First-principles data

[r2SCAN meta-GGA] ScZr3Ru4 (R-3m): real part of the relative permittivity at 633 nm = 2.8, imaginary part of the dielectric constant at a wavelength of 633 nm = 23
[r2SCAN meta-GGA] Sr2PtAgZn6 (C2/m): real part of the relative permittivity at 633 nm = -11, imaginary part of the dielectric constant at a wavelength of 633 nm = 13
[r2SCAN meta-GGA] Ir2Sn3 (P63/mmc): real part of the relative permittivity at 633 nm = 1.5, imaginary part of the dielectric constant at a wavelength of 633 nm = 15
[r2SCAN meta-GGA] YB2C (P42/mbc): real part of the relative permittivity at 633 nm = 0.10, imaginary part of the dielectric constant at a wavelength of 633 nm = 7.3
[r2SCAN meta-GGA] Hf2MnRu (P4/mmm): real part of the relative permittivity at 633 nm = -0.55, imaginary part of the dielectric constant at a wavelength of 633 nm = 19
[r2SCAN meta-GGA] Zr3BBi (Cmcm): real part of the relative permittivity at 633 nm = 5.7, imaginary part of the dielectric constant at a wavelength of 633 nm = 19
[r2SCAN meta-GGA] UCo4Sn (F-43m): real part of the relative permittivity at 633 nm = -1.1, imaginary part of the dielectric constant at a wavelength of 633 nm = 33
[r2SCAN meta-GGA] Sc2Ru5B2As (P4/mbm): real part of the relative permittivity at 633 nm = 9.3, imaginary part of the dielectric constant at a wavelength of 633 nm = 19